We ran r2SCAN+rVV10 on Al substituting for Ge (site 2 of 3) in SnGe6Si (I-4) (1 in 24) and found that its theoretical largest eigenvalue gap in the neighborhood of the Fermi level is 0.206 eV and its theoretical highest occupied to lowest unoccupied eigenvalue gap is 0.000 eV. We ran HSE12 on Nb2TiSnS8 (Cm) and found that its electronic density of states near the Fermi level (within about 0.4 eV) is 0.238 states/eV per atom. When a neutral Ti-on-Pb antisite (site 1 of 3) in Pb3Hf2TiO9 (P3m1) (30-atom cell, from the pure elements) is calculated with DFT (PBEsol), the formation energy E_f is -0.3 eV. We ran PET-OMAD-S (machine-learned potential) on a neutral V_Hf center (site 2 of 4) in TaHf4SSe9 (P1) (30-atom cell, from the pure elements) (remark: doubtful: it includes the strain energy of another functional's geometry) and found that its formation energy E_f is 5.5 eV. We ran HSE06 hybrid DFT on a (100)-oriented surface of Cd5S2Se3 (Imm2) (4.2 Å film) and found that its theoretical E_g (direct) is 2.907 eV. We ran TM on Ir3Zr2Mg (P4/mmm) and found that its electronic density of states near the Fermi level (within about 0.4 eV) is 0.522 states/eV per atom. When an In_Al center (site 2 of 4) in Al4NP2As (Pmm2) (1 in 16) is calculated with r2SCAN0, the theoretical largest eigenvalue gap in the neighborhood of the Fermi level is 2.332 eV and the theoretical highest occupied to lowest unoccupied eigenvalue gap is 2.332 eV. When an Al_Zn center (next to 2 Br and 2 Cl) in Zn2Cl3Br (Pmm2) (1 in 8) is calculated with r2SCAN+D3(BJ), the theoretical largest eigenvalue gap in the neighborhood of the Fermi level is 3.369 eV and the theoretical highest occupied to lowest unoccupied eigenvalue gap is 0.000 eV. When a Cd_Ni center in ilmenite-type TiNiO3 (1 in 8) is calculated with r2SCAN meta-GGA (remark: not the ground state), the substitutional energy is 0.1 eV. We ran r2SCAN+rVV10 on a neutral Zn_Co center in Zn10Co2Y (C2/m) (26-atom cell) and found that its electronic density of states near the Fermi level (within about 0.4 eV) is 0.352 states/eV per atom, its spin polarization around the Fermi energy is -10.14 %, its cell spin magnetic moment is 4.742 μ_B and its maximum local spin moment is 1.658 μ_B. When MgRh2Ni (I-4m2) is calculated with WC, the electronic density of states near the Fermi level (within about 0.4 eV) is 1.095 states/eV per atom. When a (11-20)-oriented surface of wurtsalt ZrZnN2 (P3m1) (8.2 Å film) is calculated with PET-MAD-S 1.6 (machine-learned potential), the specific surface energy is 1.6 J/m2. When a Zr_Ca center in Au2CaBa (P4/mmm) (1 in 8) is calculated with DFT (PBEsol), the electronic density of states near the Fermi level (within about 0.4 eV) is 0.678 states/eV per atom. When WMoS2Se2 (P2/m) is calculated with DFT-LDA (remark: doubtful), the effective mass of electrons is 0.65 mₑ. When the (110) surface of V2In (I4/mmm) (6.7 Å film) is calculated with r2SCAN meta-GGA, the theoretical band-gap energy is 0.0 eV. When a neutral Ru vacancy in RuGaF6 (R-3) (32-atom cell) is calculated with DFT (PBEsol) (remark: doubtful), the theoretical largest eigenvalue gap in the neighborhood of the Fermi level is 0.683 eV. When MgK2Cl2I2 (I4/mmm) is calculated with r2SCAN meta-GGA, the cell length a is 5.028 Å and the c lattice constant is 17.77 Å. When ZrLaSi (P4/nmm) is calculated with r2SCAN meta-GGA, the electronic density of states near the Fermi level (within about 0.4 eV) is 1.096 states/eV per atom. When a (101)-oriented surface of Ni8Pt (I4/mmm) (12.8 Å film) is calculated with HSE06 hybrid DFT (remark: doubtful: the cells may be in different spin or electronic states, so their differences needn't come from the stated change), the electronic density of states near the Fermi level (within about 0.2 eV) is 0.193 states/eV per atom, the spin polarization around the Fermi energy is -1.38 % and the maximum local spin moment is 1.224 μ_B. When a (110)-oriented surface of BiTaTi2 (P4/mmm) (9.8 Å film) is calculated with HISS, the E_vac − E_F is 4.3 eV. We ran SevenNet-0 (machine-learned potential) on a neutral P vacancy in Ac2PH2Br (P-3m1) (24-atom cell, from the pure elements) and found that its formation energy E_f is 2.8 eV. When Co4FeMn3 (Pmm2) is calculated with MEAM (force field), the bulk elastic modulus is 178 GPa. We ran DFT (PBEsol) on a Li_Sn center in columbite-type SnO2 (1 in 16) and found that its substitutional energy is 6.3 eV. We ran HSE06 hybrid DFT on Al3DyB4O12 (R32) and found that its maximum local spin moment is 4.917 μ_B.